compound & system & functional & smallest W–H separation [angstrom] & smallest W–C separation [angstrom] \\
\hline
gaseous WHEt5⁻ & doublet, rearranged, anion of: pentaethylhydridotungsten & ωB97X-D3(BJ) & 1.759 & 2.164 \\